Task: estimate the r²SCAN result for trigonal PbCdSnS$_{3}$ (No. 156) (+1.5% biaxial strain in (0001), no Poisson relaxation).
Answer: energy relative to the unstrained cell 4.635 meV/atom and mean in-plane stress, positive in tension 2.049 GPa

Q: What does EAM (force field) give for tetragonal Ag$_{5}$Al (No. 123) (-0.75% [100] uniaxial strain)?
A: The energy relative to the unstrained cell is 0.273 meV/atom and the uniaxial stress, positive in tension is -0.697 GPa.

Q: What does r²SCAN give for orthorhombic BaAl$_{2}$Se$_{2}$Te$_{2}$ (No. 66) (+2% strain along the [100] axis, no transverse cell relaxation)?
A: The energy relative to the unstrained cell is 2.903 meV/atom and the uniaxial stress, positive in tension is 1.398 GPa.

Task: estimate the PBEsol result for WO3 (P21/c) (+1.2% shear strain between [001] and [010]).
Answer: energy relative to the unstrained cell 0.145 meV/atom and shear stress 0.534 GPa

Task: estimate the PET-OMAD-S (machine-learned potential) result for tetragonal SnGeSi$_{6}$ (No. 111) (biaxially strained by +1.2% in the (001) plane).
Answer: energy relative to the unstrained cell 2.301 meV/atom and mean in-plane stress, positive in tension 1.388 GPa

Task: estimate the r²SCAN result for rhombohedral RbK2LaCl6 (R3, no. 146) (+1.5% strain applied along the [0001] axis).
Answer: energy relative to the unstrained cell 0.240 meV/atom and uniaxial stress, positive in tension 0.144 GPa

Task: estimate the PBEsol result for Ga2AlNP2 (I-4m2) (+1.5% uniaxial strain along [001]).
Answer: energy relative to the unstrained cell 1.213 meV/atom and uniaxial stress, positive in tension 1.588 GPa

Task: estimate the PBEsol result for triclinic ZnPbSn$_{2}$P$_{3}$Sb (No. 1) (biaxially strained by -0.5% in the (100) plane).
Answer: energy relative to the unstrained cell 0.160 meV/atom and mean in-plane stress, positive in tension -0.198 GPa

Q: What does LDA give for MgPb2SnS4 (P2/m) (+2.4% uniaxial strain along [100], other dimensions held)?
A: The energy relative to the unstrained cell is 4.085 meV/atom and the uniaxial stress, positive in tension is 2.346 GPa.

Q: What does PET-OMAD-S+D3(BJ) (machine-learned potential) give for LiNbO3-type ZnTiO3 (R3c) (-4.5% uniaxial strain along [0001], other dimensions held)?
A: The energy relative to the unstrained cell is 17.60 meV/atom and the uniaxial stress, positive in tension is -12.84 GPa.

Q: What does EAM (force field) give for cubic Ti$_{6}$PdPt (No. 200) (biaxially strained by +0.75% in the (110) plane)?
A: The energy relative to the unstrained cell is 0.762 meV/atom and the mean in-plane stress, positive in tension is 0.926 GPa.

Task: estimate the PBEsol+D3(BJ) result for rhombohedral SrPbSn$_{2}$O$_{6}$ (No. 146) (+1.6% strain along the [0001] axis, no transverse cell relaxation).
Answer: energy relative to the unstrained cell 1.158 meV/atom and uniaxial stress, positive in tension 1.870 GPa

Task: estimate the AM05 result for orthorhombic Cs$_{2}$H$_{2}$FCl$_{3}$ (No. 42) (+1.2% [100] uniaxial strain).
Answer: energy relative to the unstrained cell 0.131 meV/atom and uniaxial stress, positive in tension 0.172 GPa

Q: What does r²SCAN give for MgHg3S2Te2 (Pm) (+0.8% biaxial strain in the (001) plane)?
A: The energy relative to the unstrained cell is 0.683 meV/atom and the mean in-plane stress, positive in tension is 0.468 GPa.

Task: estimate the PBEsol result for MgHgSn2P4 (I-4) (+1.6% uniaxial strain along [001]).
Answer: energy relative to the unstrained cell 0.970 meV/atom and uniaxial stress, positive in tension 0.796 GPa

Task: estimate the r²SCAN result for LiO (P-6m2) (+4.5% shear strain between [0001] and [11-20]).
Answer: energy relative to the unstrained cell 0.583 meV/atom and shear stress 0.574 GPa

Q: What does PBEsol give for chalcopyrite CuGaS2 (I-42d) (-1.5% biaxial strain in the (001) plane)?
A: The energy relative to the unstrained cell is 2.736 meV/atom and the mean in-plane stress, positive in tension is -1.619 GPa.

Q: What does PBEsol give for SnSi2 (P3m1) (+1.2% biaxial strain in the (0001) plane)?
A: The energy relative to the unstrained cell is 2.992 meV/atom and the mean in-plane stress, positive in tension is 1.677 GPa.

Task: estimate the r²SCAN result for tetragonal Sr$_{4}$Sb$_{2}$O (No. 107) (biaxially strained by +1.2% in the (001) plane).
Answer: energy relative to the unstrained cell 2.379 meV/atom and mean in-plane stress, positive in tension 1.051 GPa

Task: estimate the r²SCAN result for cubic BaWF$_{6}$ (No. 225) (-1% [001] uniaxial strain).
Answer: energy relative to the unstrained cell 0.794 meV/atom and uniaxial stress, positive in tension -1.199 GPa

Task: estimate the r²SCAN result for rhombohedral Ba$_{2}$BiNbO$_{6}$ (No. 148) (biaxially strained by -1% in the (0001) plane).
Answer: energy relative to the unstrained cell 2.272 meV/atom and mean in-plane stress, positive in tension -2.296 GPa

Q: What does SOGGA give for delafossite silver indium oxide (No. 166) (+2% [11-20] uniaxial strain)?
A: The energy relative to the unstrained cell is 2.174 meV/atom and the uniaxial stress, positive in tension is 2.476 GPa.

Task: estimate the PET-MAD-S 1.6 (machine-learned potential) result for cubic Fr$_{2}$LuAgBr$_{6}$ (No. 225) (-0.75% [110] uniaxial strain).
Answer: energy relative to the unstrained cell 0.167 meV/atom and uniaxial stress, positive in tension -0.203 GPa

Q: What does PBEsol give for Sr2CN2F2 (P-3m1) (+0.5% uniaxial strain along [1-100])?
A: The energy relative to the unstrained cell is 0.090 meV/atom and the uniaxial stress, positive in tension is 0.351 GPa.

Task: estimate the LDA result for rhombohedral cesium hexafluorobromate (No. 166) (biaxially strained by +2.25% in the (11-20) plane).
Answer: energy relative to the unstrained cell 2.014 meV/atom and mean in-plane stress, positive in tension 0.860 GPa

Task: estimate the r²SCAN result for scheelite-type calcium molybdate (No. 88) (biaxially strained by -2% in the (001) plane).
Answer: energy relative to the unstrained cell 6.216 meV/atom and mean in-plane stress, positive in tension -4.002 GPa

Q: What does PET-OMat-S+D3(BJ) (machine-learned potential) give for orthorhombic CuGaSeTe (No. 24) (biaxially strained by +0.8% in the (100) plane)?
A: The energy relative to the unstrained cell is 0.573 meV/atom and the mean in-plane stress, positive in tension is 0.490 GPa.

Q: What does GFN1-xTB (tight binding) give for cubic silicon (No. 206) (+1.5% [001] uniaxial strain)?
A: The energy relative to the unstrained cell is 1.577 meV/atom and the uniaxial stress, positive in tension is 1.727 GPa.

Task: estimate the MS0 result for trigonal ScAlN$_{2}$ (No. 156) (-2.4% biaxial strain in (0001), no Poisson relaxation).
Answer: energy relative to the unstrained cell 19.08 meV/atom and mean in-plane stress, positive in tension -9.958 GPa

Q: What does r²SCAN give for Ga2BP3 (P3m1) (-1.2% uniaxial strain along [0001])?
A: The energy relative to the unstrained cell is 1.852 meV/atom and the uniaxial stress, positive in tension is -2.849 GPa.

Q: What does r²SCAN give for rhombohedral CdInPS (No. 160) (-2.4% [0001] uniaxial strain)?
A: The energy relative to the unstrained cell is 4.342 meV/atom and the uniaxial stress, positive in tension is -2.170 GPa.

Task: estimate the r²SCAN+D3(BJ)-ATM result for cubic K$_{2}$LiAlH$_{6}$ (biaxially strained by +0.8% in the (001) plane).
Answer: energy relative to the unstrained cell 0.274 meV/atom and mean in-plane stress, positive in tension 0.470 GPa